We ran GGA-PBEsol on P1 Sb1 Sn1 Zn1 [No. 25] and found that its E_form is 0.0 eV per atom.
We ran PBE+D3(BJ) on As6 Ga2 In5 P1 [No. 160] and found that its E_form is -0.2 eV per atom.
We ran PET-OMat-S (machine-learned potential) on Ru4PdNi3Si4 [Pm] (+1% uniaxial strain along [010], other dimensions held) and found that its energy difference ΔE with respect to the unstrained lattice is 1.305 meV atom⁻¹ and its uniaxial stress (tension positive) is 3.304 GPa.
We ran GGA-PBE on Mn3S2Se [I-4m2] (spins alternating (100) planes) and found that its net magnetic moment μ is 0.0 μ_B/atom.
When ZrTaC2 [R-3m] (+1% uniaxial strain along [0001]) is calculated with GGA-PBEsol, the lattice constant a is 3.200 angstrom, the c is 15.96 angstrom, the D_calc is 10.43 g/cc, the ⟨d_NN⟩ is 2.256 angstrom, the distance from tantalum to the closest atom in its first coordination shell is 2.234 angstrom and the longest Ta bond length in the first coordination shell is 2.234 angstrom.
When Sr2Cu3O4Br2 [I4/mmm] (+1% uniaxial strain along [001], other dimensions held) is calculated with SevenNet-l3i5 (machine-learned potential), the energy difference ΔE with respect to the unstrained lattice is 0.218 meV atom⁻¹ and the uniaxial stress (tension positive) is 0.364 GPa.
When Cd3 Hg3 Se1 Te5 [No. 156] is calculated with PET-OMat-S (machine-learned potential), the incompressibility is 34 GPa.
We ran revPBE on Al2 Ru1 [No. 139] (at 12 GPa) and found that its lowest zone-center optical phonon frequency (negative if imaginary) is 276.4 cm⁻¹.